According to PET-OMAD-S (machine-learned potential), monoclinic In₅BP₄Sb₂ (Pm) has a lowest zone-centre optic mode frequency (negative when imaginary) of 37.60 cm-1. According to DFT (PBEsol), CoPt3Ni4 (Imm2) has a computed VBM–CBM gap of 0.00 eV. At the rev-vdW-DF2 level, rhombohedral Bi₂In₂Se₃Te₃ (R3m) (remark: doubtful: the gap is so narrow that the bands may be inverted) shows an electron effective mass of 0.19 mₑ. At the r2SCAN meta-GGA level, tetragonal TaVIr₂ (P4/mmm) (P4/mmm ordering, 0% unlike pairs) shows a length of lattice vector a of 2.824 Å, a cell length c of 7.412 Å, a theoretical density of 17.31 g/cm^3 and an average nearest-neighbour interatomic distance of 2.675 Å. At the PET-OMat-S (machine-learned potential) level, La6CoSn2 (P-62m) shows a VRH shear modulus G of 11.67 GPa, a Hill-averaged Young's modulus of 32.01 GPa, an elastic stiffness constant C11 of 60.07 GPa, an elastic stiffness constant C12 of 28.75 GPa, an elastic stiffness constant C13 of 36.41 GPa and an elastic stiffness constant C33 of 49.51 GPa. At the r2SCAN meta-GGA level, rhombohedral Cd₄SSe₂Te (R3m) shows a theoretical density of 6.772 g/cm^3, an average nearest-neighbour interatomic distance of 2.835 Å, a length of lattice vector a of 4.039 Å and a cell length c of 39.95 Å. At the PBEsol+DMFT level, tetragonal CoRu₂Fe (P4/mmm) shows a highest long-lived on-site d-electron moment in the paramagnetic (PM) phase of 0.683 μ_B, a maximum equal-time d-shell moment of 1.975 μ_B and a quasi-particle mass in units of the bare band mass of 1.563. At the TASK level, tetragonal Li₂BaNb₂O₇ (I4/mmm) shows a hole effective mass (harmonic mean over directions) of 1.611 mₑ.